- Cu3AgPb2Te6 (P1): DFT (LDA) near-Fermi-level density of states (DOS, window half-width ≈ 0.4 eV) 0.525 states/eV per atom
- Al₂Ca₆O (Fm-3m, No. 225): AM05 calculated band-gap energy 0.00 eV
- AuBi₂Cu₄Ni₅ (Cm, No. 8): DFT-PBEsol average distance from the Au site to its 14 nearest neighbors 2.741 Å
- CrN₄V₃ (R-3m, No. 166): SevenNet-l3i5 (machine-learned potential) cell volume per atom 8.9 Å3/atom
- S₂Se₆TaW₃ (P-6m2, No. 187): rev-vdW-DF2 length of lattice vector a 3.304 Å, unit cell dimension c 25.77 Å, ρ 8.660 g/cm^3, average distance from each atom to its closest neighbor 2.519 Å
- BIn₃N₂P₂ (P3m1, No. 156): RPA@r2SCAN E_f 0.01 eV per atom
- Rh3NiGa2 (P-3m1), -2% uniaxial strain along [1-100]: DFT-PBEsol cell volume per atom 12.9 Å3/atom
- ZnSnSSe (P63mc), -0.5% biaxial strain in the (0001) plane: MS-PBEl electron effective mass m* 0.45 m_e
- TiTa2Ge6 (C222), +2.4% uniaxial strain along [001]: DFT-r2SCAN longest Ge bond length in the first coordination shell 2.892 Å, mean transverse normal strain -0.427 %
- Fe₇Ni (Fm-3m, No. 225): DFT-HSE06 (remark: not the ground state) calculated band-gap energy 0.00 eV
- MgO₈Sb₄ (P-1, No. 2), at the lattice parameters of MgBi₄O₈: DFT-HSE06 onset of the high-absorption region (α ≥ 10/μm) 3.304 eV, reflectivity R(λ = 589 nm) 15.90 %, refractive index at 589 nm 2.326, extinction coefficient κ (λ = 589 nm) 0.000, refractive index at 193 nm 2.129, extinction coefficient κ (λ = 193 nm) 1.255
- AuCoGa₂La (P4/nmm, No. 129): DFT-HSE06 E_f -0.40 eV per atom
- AlAs₅In₆Sb₂ (R3m, No. 160): DFT-PBEsol cell volume per atom 29.2 Å3/atom
- Ba2AlNbO6 (Fm-3m), +2% biaxial strain in the (111) plane: DFT-r2SCAN cell volume per atom 13.1 Å3/atom
- AlCoCuRu (P4mm, No. 99), applied [001]–[110] shear of +3%: DFT-r2SCAN magnetic moment per atom 0.55 μB per atom
- Ga₂InP₂Sb (Imm2, No. 44), (010) biaxial strain, ε = +0.5%: DFT-r2SCAN calculated direct gap Eg,dir 0.390 eV
- GeNi₂ (P-62m, No. 189), at the lattice parameters of Pt₂Ge: DFT (LDA) near-Fermi-level density of states (DOS, window half-width ≈ 0.2 eV) 0.471 states/eV per atom
- Ir₂NiPt (P4/mmm, No. 123): DFT-PBEsol longitudinal acoustic velocity (polycrystalline average) 5.137 km/s, isotropic aggregate VS 2.747 km/s, ΘD (elastic) 384.8 K
- Ti2Si (I4/mcm): MS-B86bl cell volume per atom 15.6 Å3/atom
- As₄B₃Ga₃P₂ (P3m1, No. 156): DFT-HSE06 calculated band-gap energy 0.90 eV
- Ge2Si3C2 (R3m), at 4.5 GPa: DFT-r2SCAN near-Fermi-level density of states (DOS, window half-width ≈ 0.4 eV) 0.136 states/eV per atom
- SSeSi (P2₁/c, No. 14), -1% axial strain in the [001] direction: rev-vdW-DF2 onset of the high-absorption region (α ≥ 10/μm) 3.214 eV, reflectivity R(λ = 589 nm) 21.82 %, refractive index at 589 nm 2.753, extinction coefficient κ (λ = 589 nm) 0.000, refractive index at 193 nm 2.386, extinction coefficient κ (λ = 193 nm) 1.820
- TiSiP (P4/nmm): DFT-HSE06 E_f -0.72 eV per atom
- NbO₈Ti₂V (C222, No. 21), at the lattice parameters of NbWTi₂O₈: DFT-PBEsol near-Fermi-level density of states (DOS, window half-width ≈ 0.4 eV) 0.344 states/eV per atom, spin polarization near the Fermi level 70.79 %, maximum spin magnetic moment on a single atom 1.367 μ_B
- CdGeRb₂ (Cmcm, No. 63): SevenNet-l3i5 (machine-learned potential) cell volume per atom 39.4 Å3/atom
- CdY₂Zn₂ (P4/mbm, No. 127), at the lattice parameters of Y₂Zn₂In: vdW-DF-cx calculated band-gap energy 0.00 eV
- AgBaBiSr (F-43m, No. 216): DFT-HSE06 onset of the high-absorption region (α ≥ 10/μm) 0.696 eV, reflectivity R(λ = 589 nm) 26.68 %, refractive index at 589 nm 2.548, extinction coefficient κ (λ = 589 nm) 1.145, refractive index at 193 nm 0.896, extinction coefficient κ (λ = 193 nm) 1.598
- Cd₃MgSe₃Te (Pmm2, No. 25): DFT-HSE06 near-Fermi-level density of states (DOS, window half-width ≈ 0.2 eV) 0.034 states/eV per atom
- ordered In₀.₆₂₅Ga₀.₃₇₅As (C2/m, No. 12): DFT-r2SCAN ρ 6.696 g/cm^3, average distance from each atom to its closest neighbor 2.720 Å, length of lattice vector a 13.60 Å, length of lattice vector b 7.870 Å, unit cell dimension c 6.793 Å, conventional unit-cell parameter β 109.3 deg
- HgPb₅S₃Te₃ (P3m1, No. 156): DFT-PBEsol (remark: doubtful: the gap is so narrow that the bands may be inverted) hole effective mass mh* harmonically averaged over directions 0.374 m_e
- Mn₃Si₂ (R-3m, No. 166): AM05 magnetic moment per atom 0.55 μB per atom
- Al₅Co₄Ta (P4/mmm, No. 123), +1% biaxial strain parallel to (001), zero out-of-plane strain: AM05 near-Fermi-level density of states (DOS, window half-width ≈ 0.2 eV) 0.527 states/eV per atom